First-principles data

Mo8Co3Ir5 (space group Fmm2) by r²SCAN → energy of formation -0.1 eV/atom
ordered In0.5Al0.5P0.25Sb0.25As0.5 (space group Cmm2) by r²SCAN → energy of formation -0.4 eV/atom